- Cu2IrZn (P4/mmm, tetragonal): SevenNet-0 (machine-learned potential) lowest zone-centre optic mode frequency (negative when imaginary) 108.4 cm⁻¹
- RuP4 (C2221): PBEsol lowest zone-centre optic mode frequency (negative when imaginary) 145.8 cm⁻¹, average high-frequency dielectric constant 18.72, long-wavelength index of refraction (isotropic average) 4.327
- AlP3 (R-3m, rhombohedral): PBEsol lowest zone-centre optic mode frequency (negative when imaginary) 136.5 cm⁻¹
- ordered Ba0.25Sr0.75O (Pm-3m, cubic), (001) plane strained biaxially by +2%, remaining dimensions unchanged: SevenNet-0 (machine-learned potential) lowest zone-centre optic mode frequency (negative when imaginary) 39.06 cm⁻¹
- Ti2VSi3 (Amm2), +0.8% biaxial strain in the (100) plane: PBEsol lowest zone-centre optic mode frequency (negative when imaginary) 148.2 cm⁻¹
- TaMoSi2C4 (P3m1), at 4 GPa: r2SCAN lowest zone-centre optic mode frequency (negative when imaginary) 69.93 cm⁻¹
- SnPb3F4Br4 (Cm), +1.6% uniaxial strain along [010], other dimensions held: r2SCAN+rVV10 lowest zone-centre optic mode frequency (negative when imaginary) 24.73 cm⁻¹
- ordered Hg0.25Mg0.75Se (P-43m, cubic): PBEsol lowest zone-centre optic mode frequency (negative when imaginary) 38.39 cm⁻¹, average high-frequency dielectric constant 6.112, long-wavelength index of refraction (isotropic average) 2.472, optical anisotropy Δn (n_e − n_o) 0.000
- Cd2ZnS3 (P63mc, hexagonal): r2SCAN lowest zone-centre optic mode frequency (negative when imaginary) 26.82 cm⁻¹
- ilmenite LiNbO3, (0001) plane strained biaxially by +0.5%: PBEsol lowest zone-centre optic mode frequency (negative when imaginary) 167.4 cm⁻¹, average high-frequency dielectric constant 4.484, long-wavelength index of refraction (isotropic average) 2.118, optical anisotropy Δn (n_e − n_o) -0.422 [experiment: unstrained LiNbO3 (R3c): electronic permittivity = 4.5 (single crystal, at 1060 nm, square of refractive index at 1.06 um), refractive index = 2.2 (at 1550 nm), size of the birefringence = 0.086 (single crystal, at 633 nm)]
- Fe3Cu4Ga (P4/mmm): PBEsol lowest zone-centre optic mode frequency (negative when imaginary) 128.3 cm⁻¹
- KTlS (P3m1, trigonal): PBEsol lowest zone-centre optic mode frequency (negative when imaginary) 87.30 cm⁻¹, average high-frequency dielectric constant 5.750, lattice thermal conductivity (κ_xx + κ_yy + κ_zz)/3 at room temperature 1.357 W/(m K), in-plane (⊥ c) lattice thermal conductivity at room temperature 1.537 W/(m K), κ_L along the c axis at room temperature 0.997 W/(m K), κ_l,avg (300 K, no isotope scattering) 1.359 W/(m K)